According to r²SCAN on r²SCAN+rVV10 geometries, intact adsorbed Ru(EtCp)2 on (0001) surface of β-Si₃N₄ with NH₂ and NH coverages of 6.0 and 6.0 nm⁻² (adsorbate coverage of 0.67 per nm²) has a vacuum level (VL) shift due to the adsorbate, referenced to the adsorbate-free surface of 0.05 eV.
At the r²SCAN on r²SCAN+rVV10 geometries level, adsorbed atomic O on F-terminated amorphous HfO₂ (6.7 F nm⁻²) (adsorbate coverage of 0.84 per nm²) (remark: one small patch, and a learned potential made the glass; the surface is metastable, as it has a lower form; a bond of the surface opens) shows a vacuum level (VL) shift due to the adsorbate, referenced to the adsorbate-free surface of 0.19 eV.
At the r²SCAN on r²SCAN+rVV10 geometries level, reacted Ta(NMe2)5 (turned into C10H31N5Ta (with H from the slab, on O)) on hydroxylated (001) surface of anatase TiO₂ with 4.7 terminal OH groups per nm² (adsorbate coverage of 0.78 per nm²) (remark: the real surface's full reconstruction is left out; other products may be lower) shows a vacuum level (VL) shift due to the adsorbate, referenced to the adsorbate-free surface of -0.87 eV.
At the r²SCAN on r²SCAN+rVV10 geometries level, intact adsorbed MoO2Cl2 on hydroxylated MgO(111) surface with 13.1 bridging OH groups per nm² (adsorbate coverage of 1.09 per nm²) (remark: a bond of the surface opens) shows a vacuum level (VL) shift due to the adsorbate, referenced to the adsorbate-free surface of 2.67 eV.
At the r²SCAN on r²SCAN+rVV10 geometries level, intact adsorbed MoF6 on wurtzite ZnO(101̄0) fluorinated to 11.9 F/nm² (adsorbate coverage of 0.75 per nm²) (remark: the surface is metastable, as it has a lower form; partly dissociated, with a bond stretched by over 18%; at best metastable, as a reacted form is lower; a bond of the surface opens) shows a vacuum level (VL) shift due to the adsorbate, referenced to the adsorbate-free surface of -0.04 eV.
According to r²SCAN on r²SCAN+rVV10 geometries, the adsorbed product of the step O-H* + SiH3(NiPr2) → O-SiH3* + HNiPr2 on (0001) face of SiC (4H polytype) bearing one OH per uppermost Si atom (adsorbate coverage of 1.02 per nm²) (remark: an idealized termination; the product may have lower forms) has a vacuum level (VL) shift due to the adsorbate, referenced to the adsorbate-free surface of -0.04 eV.
At the r²SCAN on r²SCAN+rVV10 geometries level, the adsorbed product of the step O-H* + Zr(NMe2)4 → O-Zr(NMe2)3* + HNMe2 on Ge(100)-(2×1) with one OH and one H coadsorbed on each dimer in a non-alternating arrangement along the row (adsorbate coverage of 0.78 per nm²) (remark: the product may have lower forms) shows a vacuum level (VL) shift due to the adsorbate, referenced to the adsorbate-free surface of -0.48 eV.
According to r²SCAN on r²SCAN+rVV10 geometries, the adsorbed product of the step O-H* + Ta(NMe2)5 → O-Ta(NMe2)4* + HNMe2 on hydroxylated hexagonal La₂O₃(0001) surface at a coverage of 10.0 OH nm⁻² (adsorbate coverage of 0.83 per nm²) (remark: one of several forms of this termination; the surface is metastable, as it has a lower form; the product may have lower forms) has a vacuum level (VL) shift due to the adsorbate, referenced to the adsorbate-free surface of 0.50 eV.
According to r²SCAN on r²SCAN+rVV10 geometries, intact adsorbed benzotriazole on clean monoclinic ZrO₂(1̄11) surface (adsorbate coverage of 0.75 per nm²) has a vacuum level (VL) shift due to the adsorbate, referenced to the adsorbate-free surface of -1.22 eV.
At the r²SCAN on r²SCAN+rVV10 geometries level, reacted SiMe3Cl (split into C3H10OSi (with OH from the slab, with no bond to the surface) and Cl (on Ga)) on GaN(0001), with OH on three in four of the top Ga atoms and H2O on the rest (coverage 0.95 per nm²) (remark: the slab has an unscreened polarization field; the surface is metastable, as it has a lower form; other products may be lower) shows a vacuum level (VL) shift due to the adsorbate, referenced to the adsorbate-free surface of -0.23 eV.
At the r²SCAN on r²SCAN+rVV10 geometries level, the adsorbed product of the step O-H* + O-ZrCl3* → (O)2ZrCl2* + HCl (earlier: ZrCl4 binds at O-H and loses Cl as HCl) on silanol-terminated SiO₂ (α-cristobalite, (101) face) with 4.9 single ≡Si–OH sites per nm² (adsorbate coverage of 0.61 per nm²) (remark: the product may have lower forms) shows a vacuum level (VL) shift due to the adsorbate, referenced to the adsorbate-free surface of 0.15 eV.
At the r²SCAN on r²SCAN+rVV10 geometries level, the adsorbed product of the step O-H* + ZnEt2 → O-ZnEt* + C2H6 on hydroxylated rutile-phase SnO₂(110) with 4.7 on-top OH and 4.7 bridging OH per square nanometre (adsorbate coverage of 0.78 per nm²) (remark: the product may have lower forms) shows a vacuum level (VL) shift due to the adsorbate, referenced to the adsorbate-free surface of -0.15 eV.
At the r²SCAN on r²SCAN+rVV10 geometries level, the adsorbed product of the step O-H* + TiCl4 → O-TiCl3* + HCl on amorphous Al2O3 with 7.2 OH per nm² (coverage 0.90 per nm²) (remark: one small patch, and a learned potential made the glass; the surface is metastable, as it has a lower form; the product may have lower forms) shows a vacuum level (VL) shift due to the adsorbate, referenced to the adsorbate-free surface of 0.61 eV.
According to r²SCAN on r²SCAN+rVV10 geometries, reacted 2,2,6,6-tetramethyl-3,5-heptanedione (enol) (split into C11H19O2 (on Cu) and H (on O)) on bare Cu2O(111) (coverage 0.81 per nm²) (remark: another termination may be more stable; the surface is metastable, as it has a lower form; includes a rearrangement of the slab; other products may be lower) has a vacuum level (VL) shift due to the adsorbate, referenced to the adsorbate-free surface of -1.14 eV.
According to r²SCAN on r²SCAN+rVV10 geometries, the adsorbed product of the step O-H* + Si2Cl6 → O-Si(SiCl3)Cl2* + HCl (SiCl3 = trichlorosilyl) on (OH + H)/GaAs(110) (one Ga-OH bond per top Ga, one As-H bond per top As) (adsorbate coverage of 0.74 per nm²) (remark: the surface is metastable, as it has a lower form; the product may have lower forms) has a vacuum level (VL) shift due to the adsorbate, referenced to the adsorbate-free surface of 0.14 eV.
According to r²SCAN on r²SCAN+rVV10 geometries, reacted SiMe3Cl (split into C3H9Si (on O and Y) and Cl (on Y)) on pristine bixbyite-type Y₂O₃(111) (adsorbate coverage of 0.52 per nm²) (remark: other products may be lower) has a vacuum level (VL) shift due to the adsorbate, referenced to the adsorbate-free surface of -0.05 eV.
At the r²SCAN on r²SCAN+rVV10 geometries level, reacted NF3 (split into N (on Si) and 3 × F (on Si)) on Si(100)-(2×1), with one NH2 and one H on each dimer, and every NH2 on the same side of the row (coverage 0.85 per nm²) (remark: other products may be lower) shows a vacuum level (VL) shift due to the adsorbate, referenced to the adsorbate-free surface of 0.30 eV.
According to r²SCAN on r²SCAN+rVV10 geometries, the adsorbed product of the step O-H* + O-AlEt2* → (O)2AlEt* + C2H6 (earlier: AlEt3 monomer binds at O-H and loses Et as C2H6) on amorphous Ta2O5 with 4.7 OH per nm² (coverage 0.79 per nm²) (remark: one small patch, and a learned potential made the glass; the surface is metastable, as it has a lower form; the product may have lower forms) has a vacuum level (VL) shift due to the adsorbate, referenced to the adsorbate-free surface of 0.42 eV.
At the r²SCAN on r²SCAN+rVV10 geometries level, intact adsorbed Mo(CO)6 on bare AlN (101̄0) substrate (adsorbate coverage of 1.08 per nm²) (remark: a bond of the surface opens) shows a vacuum level (VL) shift due to the adsorbate, referenced to the adsorbate-free surface of 1.18 eV.
According to r²SCAN on r²SCAN+rVV10 geometries, intact adsorbed MeOH on hydroxylated β-Ga2O3(010), with 5.8 terminal OH and 5.8 bridging OH per nm² (coverage 0.73 per nm²) has a vacuum level (VL) shift due to the adsorbate, referenced to the adsorbate-free surface of -0.29 eV.
At the r²SCAN on r²SCAN+rVV10 geometries level, reacted Sn(NMe2)4 (split into C6H18N3Sn (on Ge and Si) and C2H6N (on Si)) on clean Si₀.₅Ge₀.₅(100)-p(2×2) with buckled dimers (adsorbate coverage of 0.82 per nm²) (remark: one random arrangement of the alloy; other products may be lower) shows a vacuum level (VL) shift due to the adsorbate, referenced to the adsorbate-free surface of -1.20 eV.